First-principles data

formula, space group, system, expt., theory, remark, result
diamond-cubic Ge, Fd-3m, "Mn on Ge's site, in its lowest form at each charge", "Ge (Fd-3m): defect level above the valence band 0.16 eV (for Mn, double acceptor, first level (0/-))", DFT (r2SCAN), -, "trap level E_t − E_v (−/2−) 0.33 eV; shift per unit pressure of the (-1/-2) defect level measured from the valence band edge, E_T − E_V 20 meV/GPa; d[E_C − ε(-1/-2)]/dP 27 meV/GPa"
wz-GaN with a cation-site Gd concentration of 8.33%, -, "(0001) layer under equibiaxial strain of -3%, one Ga44Gd4N48 special quasi-random cell, domain-wall-free polarity inversion through the h-BN-like layered structure", -, HSE06 on r2SCAN+rVV10 geometries, 4f levels left out, calculated band gap E_g (at the transition state) 2.52 eV
single Ir atom on free-standing ML 1T-PtSe2 with a top-bottom Se vacancy pair at the shortest possible separation, -, "as adsorbed, periodic sheet model with 46 atoms", -, HSE06+rVV10 on r2SCAN+rVV10 geometries, -, "HOMO energy relative to the vacuum level on the atom's side -5.75 eV; LUMO level, with the atom-side vacuum level as zero -4.59 eV"
bilayer of H-WSTe (Te-W-S from the bottom) on WSe2 sliding from AbA BaB to AbA CbC stacking, -, "site order bottom to top, uppercase = anion, coherently strained layers", -, HSE06-D3(BJ) on r2SCAN+rVV10 geometries, not checked against measurements, "Δ(V_vac,top − V_vac,bottom) 19.0 mV; 2D switchable OOP polarization (half the absolute change in dipole moment per area) 0.084 pC/m"
TaN, "P-6m2, #187", "WC-type, uniaxial strain perpendicular to (10-10), lateral lattice parameters fixed", -, DFT (r2SCAN), -, dilatation at 1.2% applied strain in tension 1.2 %; dilatation at 3% applied strain in tension 3.0 %; dilatation at 6% applied strain in tension 6.0 %; dilatation at 9% applied strain in tension 9.0 %; dilatation at 12% applied strain in tension 12.0 %; dilatation at 15% applied strain in tension 15.0 %
"SrTiO3 (perovskite, 8 f.u. cell, 4 Ca in place of Sr)", -, "one quasi-random cell, (001) film at +2% biaxial strain, space group Pm, pseudocubic axes a ≤ b, single domain at 0 K and fixed strain", -, r2SCAN+rVV10 with PBEsol's Born charges and ε∞, "this method missed its lab check; the perovskite cell's tilts and polarity may come from its cation order; for one orientation of the dopants; the cell is polar, so this may be a frozen ferroelectric's response; omits the quantum motion that keeps real SrTiO3 non-polar", mean static relative permittivity 62.3; static out-of-plane permittivity 64.4; static dielectric constant along a 33.4; static dielectric tensor component ε_bb 89.0; static dielectric tensor component ε_cc 64.4
formation of [Ga(C2O4)2(H2O)2]⁻ from [Ga(C2O4)(H2O)4]⁺ and C2O4²⁻ in aqueous solution with release of 2 H2O, -, "ligand, in any protonation state: oxalate", -, PBE0-D3(BJ)/SMD//B3LYP-D4 with no outer waters, the same calculation in ωB97M-V/SMD missed its lab check; the method's mean absolute error on like measurements is 8.8 log units, binding constant expressed as log10 K at 25 °C 20.2
Pt(111) with 0.9×10¹⁴ Br/cm² on its terrace, -, "etch step *Pt + *Br → PtBr(g) (the Pt is an adatom, and takes Br from the terrace), 1.07 nm^2 surface supercell", -, transition-state theory on RPBE//r2SCAN+rVV10, not checked against measurements; another form of the site takes a further ligand with no barrier; its electronic state is in doubt; the products lie above the transition state; the saddle may be that of another motion, log10 of the first-order rate constant k (s⁻¹) for crossing the barrier at 25 °C 11.6; log10 of the first-order rate constant k (s⁻¹) for crossing the barrier at 250 °C 12.1; log10 of the first-order rate constant k (s⁻¹) for crossing the barrier at 600 °C 12.3
"HfO2:Ca,Mo (6.25 and 6.25 cat%, respectively) in the monoclinic P21/c phase", -, "fully relaxed, single Hf28Ca2Mo2O64 SQS", -, r2SCAN+rVV10, not checked against measurements, pseudocubic short-axis length 5.094 angstrom; middle pseudocubic lattice parameter 5.195 angstrom; longest pseudocubic lattice parameter 5.254 angstrom
zinc-blende InSb, "F-43m, #216", Mo interstitial defect (Mo_i), -, DD-RSH-CAM, a lower state may be missing; a further charge may be stable; this method missed its lab check, q_max (stable charge states) 1 e; lowest stable charge state 0.00 e
AlAu, "P21/m, #11", "complex of one Al atom on an Au site and one Au vacancy, unit cell angle β = 92°", -, DFT (r2SCAN), this method missed its lab check on diffusion in compounds; a lower path may exist, "activation energy for migration along [010] 0.72 eV; E_f + E_m for diffusion along [010], stoichiometric crystal at 300 °C 2.17 eV; activation energy for b-axis migration, measured from the lowest-lying metastable configuration on the path 0.65 eV"
ordered Hf0.5Zr0.5O2, "P21, #4", "As replacing Zr (AsZr), chemically ordered alloy", -, DFT (r2SCAN), -, "Q_Bader(As), q = +1 2.79 e; Q_Bader(As), q = -1 1.84 e"
elementary step MoO2Cl2* + * → MoOCl2* + O* on Mo5Si3(110) with Si termination, -, -, -, r2SCAN+rVV10//rev-vdW-DF2, "the same calculation in rev-vdW-DF2 missed its lab check; the saddle has no imaginary mode on a rigid slab; the barrier may be too low, as DFT didn't follow the whole path; it probably has a faster way to split", energy barrier for the surface reaction from the adsorbed initial state 0.26 eV; saddle-point energy with respect to the gaseous reactant -2.76 eV
gas-phase DEA reaction InCl2(NSi2H6) + e⁻ → InCl(NSi2H6) + Cl⁻, -, -, -, r2SCAN-D4//ωB97X-D3(BJ), not checked against measurements, thermochemical threshold at 0 K 0.14 eV
metathesis reaction RuF5 + Si2H6 → RuHF4 + SiH3SiH2F in the gas phase, -, -, -, PW6B95-D3(BJ)//ωB97X-D3(BJ), not checked against measurements, enthalpy of reaction at 298 K -202.2 kJ mol⁻¹
Cl on O's site in amorphous In-Zn oxide (In:Zn = 1:2), -, "at an O site originally bonded to Zn at 2.02 Å, In at 2.09 Å, In at 2.13 Å, Zn at 2.22 Å", -, HISS, "a learned potential made the glass; not checked against measurements; one site in one model; may include the glass's own relaxation; the ion has left its site, so it's more like an interstitial near a neutral vacancy", trap depth E_c − E_t (+/−) 0.10 eV
"In-Ga-Zn oxide (amorphous, 2:1:1 metal atomic ratio)", -, "O atom (bonded to 3 In; to 4 In without the defect; 2.53 Å from the defect) at interstitial H (charge -1; as a hydroxyl; nearest metals Ga at 2.5 Å, Ga at 2.6 Å, In at 2.7 Å, In at 2.7 Å and In at 2.8 Å)", -, HSE06 on r2SCAN geometries, "such values missed their lab check; a learned potential made the glass; metals trap two of the electrons, and in HSE06 such forms are almost never as stable as charge +1; includes a lasting rearrangement of the glass; the sign means little, as η is near 1", C_Q(¹⁷O) 4.54 MHz
blue gold (In2Au), -, "(110)-oriented single crystal, current in the (110) plane at 90° to [1-10], completely diffuse boundary scattering at the surfaces", -, r2SCAN + a Boltzmann size-effect model, not checked against measurements; its bulk resistivity comes from a calculation that missed its lab check, 295 K resistivity of a 5 nm-thick film 16.3 uOhm cm; 295 K resistivity of a 10 nm-thick film 12.3 uOhm cm; 295 K resistivity of a 20 nm-thick film 10.1 uOhm cm
SiI3OCH3* dissociation to CH3O* + SiI3* on NbSi2(10-12)-Si, -, -, -, RPBE//rev-vdW-DF2, not checked against measurements, ΔE_rxn (species adsorbed separately) -0.89 eV
reaction NH3* + Cl* → NH2* + HCl* on Si-terminated ZrSi2(021) (axes c < a < b), -, -, -, rev-vdW-DF2, not checked against measurements, ΔE_rxn (species adsorbed separately) 0.92 eV
hexagonal close-packed Ti, -, "vacancy-mediated Ag diffusion on the Ti sublattice, path: the lowest for long-range travel within one plane", -, DFT-PBEsol, a rival form or path lies close; this method missed its lab check, migration barrier at a hydrostatic volumetric strain of -1.5% 0.726 eV; migration barrier at a hydrostatic volumetric strain of +1.5% 0.710 eV; E_m at -2% biaxial (001) in-plane strain 0.760 eV; E_m at +2% biaxial (001) in-plane strain 0.619 eV; E_m under [100] uniaxial stress at -1% strain (most favourable orientation) 0.657 eV; E_m under [100] uniaxial stress at +1% strain (most favourable orientation) 0.689 eV
bare W(110) slab, -, "reaction [C2H3O2]* + Ru(EtCp)2 → EtCp* + [C2H3O2]Ru(EtCp)* (Ru(EtCp)2 = bis(ethylcyclopentadienyl)ruthenium) at a full inhibitor layer of acetic acid (bound by AcOH → C2H3O2* + ½ H2; 7.4 per nm²), A = 1.48 nm², P = 10 Pa", -, transition-state theory on optB88-vdW//r2SCAN+rVV10, "not checked against measurements; from a constrained structure, not a true saddle; with estimated vibrations", decadic logarithm of the rate coefficient in s⁻¹ for reaction out of the adsorbed state at 250 °C -75.5
amorphous In-Ga-Zn oxide (In:Ga:Zn = 3:1:1), -, "In atom (neighbours O at 2.06, 2.16 and 2.20 Å; H at 1.70 Å; nearest metal Zn at 3.02 Å; 1.7 Å from the defect) at an O vacancy holding two H (charge 0; as two H on metals; the missing O was bonded to 3 In and 1 Ga; nearest metals Ga at 1.8 Å, In at 2.3 Å, In at 2.7 Å, In at 2.7 Å and In at 3.4 Å)", -, DFT (r2SCAN), "such values missed their lab check, which had only other elements; a learned potential made the glass", ¹¹⁵In NQCC (C_Q) -366 MHz; asymmetry parameter η of the electric field gradient tensor 0.27
"amorphous SiO2 of ordinary density, built by bond switching", -, "one CO molecule, at one cell's bottleneck, in a ring of 10 Si and 10 O atoms, centred 2.5 Å from the nearest atom of the undisturbed glass, closest contact O to O 2.68 Å", -, PBE0-D3(BJ) on r2SCAN+rVV10 geometries, not checked against measurements; the glass is a bond-switching model, "permeation activation energy E_P (maximum along the most favorable pathway through the glass, measured from the free gas) 0.28 eV; overall diffusion barrier along the optimal minimum-energy path (MEP) through the glass, referenced to the lowest-energy site 0.63 eV"